Relaxed structures from a DFT study of B on N's site next to Si on B's site in BN (P63/mmc); at the measured lattice

They can include metastable forms, forms that only their symmetry keeps from distorting, and reference structures, such as a clean host or a free molecule. Many lattices were held, and may come from another functional. Learned potentials proposed many of the starting structures, and made any amorphous part.

A supercell with the defect (84 B, 83 N and 1 Si atoms, charge -1), relaxed in r2SCAN:
168
Lattice="-8.764 6.5056 -6.661 -8.764 6.5056 6.661 8.764 6.5056 -6.661" pbc="T T T"
N 0.061 11.612 -11.672
B -1.181 12.351 -11.592
N -1.203 13.787 -11.591
N -6.253 16.62 -8.393
B -6.253 9.391 -8.306
B -3.748 9.392 -8.324
B -1.242 9.391 -8.343
B 1.26 9.392 -8.33
B 3.765 9.391 -8.31
N -5.002 10.115 -8.304
N -2.496 10.115 -8.332
N 0.009 10.115 -8.332
N 2.514 10.115 -8.312
B -5.003 11.562 -8.305
B -2.496 11.56 -8.323
B 0.01 11.558 -8.33
N -6.255 12.285 -8.318
N -3.75 12.284 -8.305
N -1.243 12.283 -8.316
B -6.26 13.732 -8.349
B -3.751 13.729 -8.306
B -1.243 13.727 -8.308
N -5.003 14.452 -8.322
N -2.497 14.451 -8.301
B -5.004 15.898 -8.338
B -9.965 14.392 -5.272
B -8.657 16.651 -5.277
N -2.473 7.232 -5.058
N 0.026 7.227 -5.053
B -1.224 7.953 -5.063
N -3.722 9.403 -5.055
N -1.226 9.396 -5.086
N 1.271 9.39 -5.054
B -2.473 10.123 -5.063
B 0.022 10.116 -5.064
N -2.476 11.568 -5.057
N 0.018 11.561 -5.061
B -1.229 12.288 -5.05
N -3.718 5.067 -4.994
N -1.223 5.062 -5.021
N 1.276 5.06 -4.987
B -7.465 5.81 -4.953
B -4.971 5.793 -4.985
B -2.473 5.788 -5.026
B 0.027 5.784 -5.023
B 2.532 5.781 -4.959
N -4.968 7.24 -5.012
N 2.528 7.228 -4.995
B 1.275 7.947 -5.038
B -6.216 7.968 -4.983
B -3.721 7.959 -5.045
B 3.773 7.964 -4.97
N -8.722 9.422 -4.953
N -6.218 9.411 -4.988
N 3.771 9.401 -4.993
B -4.97 10.13 -5.014
B 2.517 10.113 -5.024
N -4.971 11.573 -4.992
B -3.724 12.294 -5.014
N -3.723 13.738 -4.986
N -1.23 13.734 -5.027
B -2.477 14.46 -5.003
N -6.212 5.077 -4.947
N 3.782 5.061 -4.886
B 5.03 5.828 -4.855
N -7.464 7.259 -4.946
N 5.026 7.264 -4.914
B -8.714 7.986 -4.949
B 6.293 7.975 -4.932
B -9.983 10.134 -4.948
B -7.468 10.136 -4.949
N -9.987 11.564 -4.931
N -7.467 11.569 -4.903
B -8.724 12.291 -4.878
B -6.222 12.3 -4.929
N -8.717 13.711 -4.872
N -6.218 13.74 -4.894
B -7.481 14.468 -4.886
B -4.974 14.464 -4.928
N -7.44 15.916 -4.879
N -4.959 15.909 -4.911
B -6.214 16.634 -4.889
N 6.302 5.188 -4.821
N -2.506 10.12 -1.963
N -1.245 7.936 -1.941
B -1.244 9.392 -1.855
N 0.016 10.12 -1.949
B -2.489 7.225 -1.822
B 0.001 7.226 -1.809
N -3.745 7.948 -1.787
N 1.257 7.948 -1.771
B -3.742 9.395 -1.837
B 1.254 9.395 -1.815
B -2.497 11.553 -1.836
B 0.009 11.553 -1.828
N -1.244 12.279 -1.789
B -2.495 2.883 -1.662
B 0.007 2.883 -1.66
N -3.746 3.608 -1.655
N -1.244 3.607 -1.669
B -6.249 5.055 -1.663
B -3.744 5.055 -1.686
B -1.244 5.055 -1.708
B 1.256 5.056 -1.67
N -7.502 5.777 -1.661
N -4.996 5.778 -1.678
N -2.494 5.776 -1.737
N 0.007 5.778 -1.724
B -7.501 7.222 -1.661
B -4.993 7.225 -1.709
N -6.249 7.946 -1.678
B -6.249 9.392 -1.686
N -12.512 10.114 -1.652
N -7.503 10.114 -1.652
N -4.999 10.114 -1.738
B -15.017 11.559 -1.714
B -12.511 11.56 -1.659
B -10.007 11.561 -1.65
B -7.504 11.56 -1.654
B -5 11.559 -1.712
N -13.763 12.283 -1.671
N -11.259 12.283 -1.655
N -6.252 12.282 -1.66
N -3.748 12.282 -1.735
B -13.763 13.728 -1.661
B -11.258 13.73 -1.668
B -8.756 13.73 -1.668
B -6.252 13.729 -1.654
B -3.748 13.725 -1.681
B -1.244 13.72 -1.707
N -2.495 14.448 -1.675
N -15.016 14.451 -1.656
N -12.512 14.452 -1.659
N -10.008 14.452 -1.669
N -7.503 14.451 -1.653
N 1.258 3.608 -1.649
N -8.755 7.945 -1.646
B -11.26 9.391 -1.643
B -8.755 9.391 -1.645
N -10.007 10.114 -1.641
N -8.755 12.282 -1.648
N -4.999 14.451 -1.648
B -1.013 9.283 0.635
Si -2.361 10.057 1.433
N -6.254 5.046 1.645
B -7.499 5.776 1.634
N -2.477 2.906 1.706
B -3.737 3.614 1.697
N -3.746 5.047 1.712
B -5.003 5.758 1.687
B -2.487 5.772 1.715
N -7.504 7.221 1.661
N -5.019 7.192 1.716
N -2.498 7.193 1.653
B -6.255 7.938 1.709
B -3.762 7.893 1.726
B -8.748 7.95 1.652
N -11.237 9.4 1.665
N -8.75 9.396 1.662
N -6.271 9.388 1.741
B -12.485 10.126 1.694
B -9.993 10.123 1.654
B -7.505 10.119 1.692
N -3.833 9.327 1.836
B -5.024 10.106 1.803
N -7.503 5.777 4.919
B -7.504 7.219 4.975
N -8.757 7.943 4.984
